SiH2CH3 adsorbed on Si-terminated MnP-type RhSi(011) (axes b < a < c) precovered with 12.6 Si per nm², 1.58 nm² cell by rev-vdW-DF2 (remark: this method missed its lab check on clean surfaces; the search may have missed a lower arrangement of the layer) -> formation energy taking CH₄(g), SiH₄(g) and H₂(g) as reference states -0.51 eV, ΔE_ads relative to the clean surface (positive = weaker adsorption) 0.52 eV
vacuum-separated HfO₂ (010) slab containing 6 cation planes and constructed from the antipolar orthorhombic structure (space group Pbca), 2 oxygen per 50 Å² of each face exchanged for 2 fluorine apiece, indices for lattice parameters 10.0, 5.2 and 5.0 Å by one-shot HSE06 on r2SCAN+rVV10 orbitals and geometries (remark: not checked against measurements; the bare film is only metastable) -> ΔE per O → 2 F exchange vs. the bare slab (HF in, H₂O out, negative if favorable) -2.855 eV, IP − IP_bare (each from the bulk valence band edge and averaged over both faces) -0.92 eV
Ti2AlC (P63/mmc), N trapped at a vacancy of Al, N next to 2 Al and 2 Ti, including the vacancy's formation, N taken from NH3 with release of H2, removed Al referred to the pure element by PBEsol on rescaled r2SCAN geometries (remark: not checked against measurements) -> solution energy E_sol excluding zero-point energy 2.71 eV, zero-point-corrected dissolution energy (zero-point term from r²SCAN) 2.28 eV
anatase (titanium(IV) oxide), Co_Ti, charge 0, spin 1/2, about C2v symmetry, nucleus: Co with 6 O at 1.77 to 1.92 Å, part of the defect and with the most spin by DD-PBE0 on HSE06 geometries (remark: not checked against measurements; a lower, rearranged state exists) -> C_Q(⁵⁹Co) -142 MHz
zinc-blende AlAs (F-43m), Be on Al's site next to a vacancy of As, charge +2, C3v symmetry, atom: the defect's Be, with 3 As as neighbours by DFT-r2SCAN -> single-atom spring constant k_max along the stiffest direction with all other atoms clamped 9.55 eV/Å², second-largest eigenvalue of the single-atom Hessian (all other atoms frozen) 9.54 eV/Å², on-site IFC (softest axis, other atoms fixed) 3.11 eV/Å²
diamond (Fd-3m) with 0.781% of the C atoms replaced by Sb (1.4×10²¹ cm⁻³), regularly spaced neutral dopants, constrained to the pristine r2SCAN cell, no SO coupling by DFT-r2SCAN (remark: not checked against measurements) -> ΔE_V on doping (host-core aligned) 0.068 eV, retained spectral weight at the valence band maximum (VBM) 93 %, fraction of the valence band edge state on antimony 4.4 %, E_C(doped) − E_C(undoped) with the host cores aligned -0.114 eV, Bloch character retained by the conduction band edge 96 %, atom-projected weight of Sb at the conduction band edge E_C 7.4 %
amorphous indium gallium oxide with an atomic In:Ga ratio of 1:2, Ga atom (bonded to 4 O; 2.69 Å from the defect) at interstitial H (charge -1; as H on metal; nearest metals In at 1.8 Å, In at 2.0 Å, Ga at 2.7 Å, Ga at 2.9 Å and Ga at 3.0 Å) by LAK on r2SCAN geometries (remark: such values missed their lab check; a learned potential made the glass; usually not the lowest form at this charge) -> ⁷¹Ga QCC (C_Q) -15.7 MHz
gaseous GaMe(tBu), name: (tert-butyl)(methyl)gallium by binary-encounter-Bethe (BEB) theory on G0W0 levels//ωB97X-D3(BJ) (remark: not checked against measurements) -> Maxwellian-averaged ionization rate coefficient at an electron temperature of 2 eV 9.4e-16 m³/s, Maxwellian-averaged ionization rate coefficient at an electron temperature of 3 eV 5.5e-15 m³/s, Maxwellian-averaged ionization rate coefficient at an electron temperature of 5 eV 3e-14 m³/s, Maxwellian-averaged ionization rate coefficient at an electron temperature of 10 eV 1.4e-13 m³/s